First-principles data

According to rVV10, triclinic C₄₈H₂₀I₄ (P1̄, no. 2) has a density of 2.184 g/cm^3, an average nearest-neighbour interatomic distance of 1.271 Å, a lattice parameter a of 4.087 Å, a lattice constant b of 14.55 Å, a cell length c of 15.97 Å and an average distance from the I site to the atoms in its nearest-neighbour shell of 2.121 Å.
At the r2SCAN meta-GGA level, TiFeN (P4/nmm) shows a density of 6.193 g/cm^3, a lattice parameter a of 2.990 Å and a cell length c of 7.061 Å.
At the rVV10 level, trigonal RhMo₂S₂Se₄ (P3m1, no. 156) shows a density of 5.904 g/cm^3, an average nearest-neighbour interatomic distance of 2.514 Å, a lattice parameter a of 3.362 Å, a cell length c of 19.39 Å and an average distance from the Rh site to its 6 nearest neighbors of 2.425 Å.
At the r2SCAN meta-GGA level, hexagonal ZnSc₆S₂ (P6̄2m, no. 189) (P-62m order with 67% unlike pairs) shows a density of 3.872 g/cm^3, an average nearest-neighbour interatomic distance of 2.727 Å, a lattice parameter a of 7.258 Å and a cell length c of 7.506 Å.
At the r2SCAN meta-GGA level, orthorhombic ZrSi₃C₄ (Amm2, no. 38) shows a density of 3.918 g/cm^3, an average nearest-neighbour interatomic distance of 1.922 Å, a lattice parameter a of 3.197 Å, a lattice constant b of 6.506 Å, a cell length c of 9.109 Å and an average distance from the Zr site to its 4 nearest neighbors of 2.111 Å.
At the GGA-PBEsol level, tetragonal Mn₂BaGe₂ (I4/mmm, no. 139) (spins alternating (110) planes) shows a density of 6.416 g/cm^3 and an average nearest-neighbour interatomic distance of 2.617 Å.
At the r2SCAN meta-GGA level, monoclinic AuAgCu₈ (P2/m, no. 10) shows a density of 10.47 g/cm^3, an average nearest-neighbour interatomic distance of 2.530 Å, a lattice parameter a of 4.620 Å, a lattice constant b of 2.663 Å, a cell length c of 10.60 Å and an angle β between the conventional lattice vectors a and c of 98.54 deg.
At the r2SCAN meta-GGA level, orthorhombic Th₄N₂As₂SO (C222, no. 21) shows a density of 8.972 g/cm^3, an average nearest-neighbour interatomic distance of 2.572 Å, a lattice parameter a of 5.758 Å, a lattice constant b of 12.86 Å, a cell length c of 5.769 Å and an average distance from the As site to its 20 nearest neighbors of 3.713 Å.
At the GGA-PBEsol level, tetragonal ZnCaSb₂ (I4/mmm, no. 139) shows a density of 5.897 g/cm^3, an average nearest-neighbour interatomic distance of 2.942 Å, a lattice parameter a of 4.284 Å, a cell length c of 21.41 Å and an average distance from the Zn site to its 8 nearest neighbors of 2.891 Å.
According to r2SCAN meta-GGA, CdGeTeO6 (P-31c) has a density of 6.283 g/cm^3, an average nearest-neighbour interatomic distance of 1.953 Å, a lattice parameter a of 5.054 Å and a cell length c of 9.763 Å.
At the GGA-PBEsol level, rhombohedral Al₂CuAgNi₄ (R3̄m, no. 166) shows a density of 8.003 g/cm^3, an average nearest-neighbour interatomic distance of 2.428 Å, a lattice parameter a of 4.057 Å, a cell length c of 20.10 Å and an average distance from the Ni site to its 14 nearest neighbors of 2.660 Å.
According to r2SCAN meta-GGA, Ba6AlSnSb (P-6) has a density of 4.616 g/cm^3, an average nearest-neighbour interatomic distance of 3.595 Å, a lattice parameter a of 9.154 Å, a cell length c of 5.410 Å and an average distance from the Sn site to its 9 nearest neighbors of 3.712 Å.
According to r2SCAN+rVV10, monoclinic ordered Pt₃Te₀.₅Se₃.₅ (Cm, no. 8) has a density of 10.73 g/cm^3, an average nearest-neighbour interatomic distance of 2.485 Å, a lattice parameter a of 23.32 Å, a lattice constant b of 3.775 Å, a cell length c of 6.535 Å and an angle β between the conventional lattice vectors a and c of 95.33 deg.
According to r2SCAN meta-GGA, orthorhombic CrSbO₄ (Cmmm, no. 65) has a density of 6.095 g/cm^3, an average nearest-neighbour interatomic distance of 1.974 Å, a lattice parameter a of 6.397 Å, a lattice constant b of 6.558 Å, a cell length c of 3.089 Å and an average distance from the Cr site to its 6 nearest neighbors of 1.988 Å.
According to r2SCAN meta-GGA, ZrPtGe2 (P4/nmm) has a density of 10.31 g/cm^3, an average nearest-neighbour interatomic distance of 2.699 Å, a lattice parameter a of 3.887 Å, a cell length c of 9.199 Å and an average distance from the Pt site to its 4 nearest neighbors of 2.606 Å.
According to r2SCAN meta-GGA, monoclinic SnZrCu₄Se₆ (Cm, no. 8) has a density of 5.584 g/cm^3, an average nearest-neighbour interatomic distance of 2.435 Å, a lattice parameter a of 7.022 Å, a lattice constant b of 11.95 Å, a cell length c of 6.995 Å and an angle β between the conventional lattice vectors a and c of 108.0 deg.
According to r2SCAN meta-GGA, tetragonal Ni₂PdSi₂ (I4/mmm, no. 139) has a density of 7.166 g/cm^3, an average nearest-neighbour interatomic distance of 2.368 Å, a lattice parameter a of 3.594 Å, a cell length c of 10.04 Å and an average distance from the Pd site to its 8 nearest neighbors of 2.783 Å.
At the r2SCAN meta-GGA level, Hf2Au4Cd3 (P-3m1) shows a density of 14.31 g/cm^3, an average nearest-neighbour interatomic distance of 2.860 Å, a lattice parameter a of 4.707 Å, a cell length c of 8.961 Å and an average distance from the Hf site to its 14 nearest neighbors of 3.105 Å.
According to r2SCAN meta-GGA, tetragonal CdPb₄Se₅ (I4/mmm, no. 139) has a density of 7.806 g/cm^3, an average nearest-neighbour interatomic distance of 2.896 Å, a lattice parameter a of 4.334 Å, a cell length c of 30.25 Å and an average distance from the Se site to its 6 nearest neighbors of 3.053 Å.
At the r2SCAN+D3(BJ) level, rhombohedral Ti₃S₂SeTe₃ (R3, no. 146) shows a density of 5.223 g/cm^3, an average nearest-neighbour interatomic distance of 2.538 Å, a lattice parameter a of 6.245 Å, a cell length c of 18.91 Å and an average distance from the Ti site to its 6 nearest neighbors of 2.614 Å.
At the r2SCAN+D3(BJ) level, monoclinic Pt₂Sn₂TaTe₁₀ (C2/m, no. 12) shows a density of 8.188 g/cm^3, an average nearest-neighbour interatomic distance of 2.790 Å, a lattice parameter a of 35.20 Å, a lattice constant b of 4.034 Å, a cell length c of 5.958 Å and an angle β between the conventional lattice vectors a and c of 91.81 deg.
At the r2SCAN meta-GGA level, orthorhombic Sn₂PdSr (Pnma, no. 62) shows a density of 7.129 g/cm^3, an average nearest-neighbour interatomic distance of 2.865 Å, a lattice parameter a of 8.679 Å, a lattice constant b of 7.470 Å, a cell length c of 6.200 Å and an average distance from the Sr site to its 17 nearest neighbors of 3.640 Å.
At the r2SCAN+D3(BJ) level, monoclinic Nb₂Zr₃Se₁₀ (C2/m, no. 12) shows a density of 5.777 g/cm^3, an average nearest-neighbour interatomic distance of 2.636 Å, a lattice parameter a of 13.89 Å, a lattice constant b of 3.658 Å, a cell length c of 14.13 Å and an angle β between the conventional lattice vectors a and c of 90.98 deg.
At the r2SCAN+D3(BJ) level, tetragonal NbTiTe (P4/nmm, no. 129) shows a density of 7.090 g/cm^3, an average nearest-neighbour interatomic distance of 2.825 Å, a lattice parameter a of 3.456 Å, a cell length c of 10.52 Å and an average distance from the Te site to its 5 nearest neighbors of 2.832 Å.
According to r2SCAN meta-GGA, orthorhombic AlAu₅NiRu (Pmm2, no. 25) has a density of 15.45 g/cm^3, an average nearest-neighbour interatomic distance of 2.729 Å, a lattice parameter a of 4.555 Å, a lattice constant b of 5.728 Å, a cell length c of 4.826 Å and an average distance from the Au site to its 12 nearest neighbors of 2.820 Å.
According to r2SCAN meta-GGA, tetragonal PdIr₂Si₂ (P4/mbm, no. 127) has a density of 13.23 g/cm^3, an average nearest-neighbour interatomic distance of 2.499 Å, a lattice parameter a of 7.029 Å, a cell length c of 2.780 Å and an average distance from the Ir site to its 13 nearest neighbors of 2.731 Å.
At the r2SCAN meta-GGA level, tetragonal FeK₂FCl₄ (P4/mmm, no. 123) (remark: not the ground state) shows a density of 2.402 g/cm^3, an average nearest-neighbour interatomic distance of 2.491 Å, a lattice parameter a of 7.149 Å, a cell length c of 3.988 Å and an average distance from the Fe site to its 2 nearest neighbors of 1.994 Å.
According to r2SCAN meta-GGA, tetragonal PdGaAu₂Zr₈ (P422, no. 89) has a density of 8.668 g/cm^3, an average nearest-neighbour interatomic distance of 2.830 Å, a lattice parameter a of 6.776 Å, a cell length c of 5.424 Å and an average distance from the Au site to its 10 nearest neighbors of 2.862 Å.
At the GGA-PBEsol level, tetragonal Au₂PtIn₃ (P4/mmm, no. 123) shows a density of 13.65 g/cm^3, an average nearest-neighbour interatomic distance of 2.913 Å, a lattice parameter a of 3.535 Å, a cell length c of 9.087 Å and an average distance from the In site to its 14 nearest neighbors of 3.113 Å.
According to r2SCAN meta-GGA, LiGe2P3 (Cc) has a density of 3.359 g/cm^3, an average nearest-neighbour interatomic distance of 2.314 Å, a lattice parameter a of 6.640 Å, a lattice constant b of 11.73 Å, a cell length c of 6.555 Å and an angle β between the conventional lattice vectors a and c of 108.2 deg.
According to r2SCAN+D3(BJ), 2H-VS₂ (P6₃/mmc, no. 194) has a density of 3.653 g/cm^3, an average nearest-neighbour interatomic distance of 2.351 Å, a lattice parameter a of 3.168 Å, a cell length c of 12.04 Å and a shortest distance between vanadium and a neighbouring atom of 2.351 Å.
According to r2SCAN meta-GGA, KAgBa2Sb2 (P-6m2) has a density of 5.084 g/cm^3, an average nearest-neighbour interatomic distance of 3.369 Å, a lattice parameter a of 5.913 Å, a cell length c of 14.35 Å and an average distance from the Ag site to its 14 nearest neighbors of 3.764 Å.